Computed values

| compound | system | method | remark | thermodynamic threshold (T = 0 K) [eV] |
|---|---|---|---|---|
| the gas-phase ion-pair formation e⁻ + IrHCl2 → IrCl2⁺ + H⁻ + e⁻ | - | CCSD(T)//ωB97X-D3(BJ) | not checked against measurements | 12.00 |
| gas-phase ion-pair formation e⁻ + FeCpCl → FeCp⁺ + Cl⁻ + e⁻ | - | r2SCAN-D4//ωB97X-D3(BJ) | not checked against measurements | 7.89 |
| electron-impact dissociative attachment of FeI3 gas forming FeI2 and I⁻ | - | ωB97M-V//ωB97X-D3(BJ) | not checked against measurements; unsure, as CCSD(T) disagrees | -2.04 |
| SnCl⁻ formation by electron attachment to gas-phase SnFCl with loss of a neutral fluorine atom | - | B2GP-PLYP-D3(BJ)//ωB97X-D3(BJ) | not checked against measurements | 3.76 |
| gas-phase NH2⁺ formation via e⁻ + WO(NH2)2 → WO(NH2) + NH2⁺ + 2e⁻ | - | r2SCAN-D4//ωB97X-D3(BJ) | not checked against measurements | 15.51 |
| gas-phase ion-pair formation e⁻ + InMeF2 → InF2⁻ + CH3⁺ + e⁻ | - | CCSD(T)//ωB97X-D3(BJ) | not checked against measurements | 9.34 |
| the gas-phase dissociative electron attachment e⁻ + AlHBr → AlH⁻ + Br | - | ωB97M-V//ωB97X-D3(BJ) | not checked against measurements | 2.72 |
| ionizing electron–molecule collision e + Fe(NO) → NO + Fe⁺ + 2e in the gas phase | - | CCSD(T)//ωB97X-D3(BJ) | not checked against measurements; a ground state's spin is unsure | 8.72 |
| gas-phase dissociative ionization e⁻ + GeMeCl → GeMe⁺ + Cl + 2 e⁻ | - | ωB97M-V//ωB97X-D3(BJ) | not checked against measurements | 11.07 |
| gas-phase ion-pair formation e⁻ + HNEt2 → CH3CHNHCH2CH3⁺ + H⁻ + e⁻ | parent molecule: diethylamine | CCSD(T)//ωB97X-D3(BJ) | not checked against measurements | 8.36 |
| the gas-phase ion-pair formation e⁻ + GeF4(thf) → GeF4⁻ + THF⁺ + e⁻ | thf: tetrahydrofuran | r2SCAN-D4//ωB97X-D3(BJ) | not checked against measurements | 8.00 |
| TiCl3⁻ + NCO channel of dissociative attachment to TiCl3(NCO) in the gas phase | - | PBE0-D3(BJ)//ωB97X-D3(BJ) | not checked against measurements | 1.94 |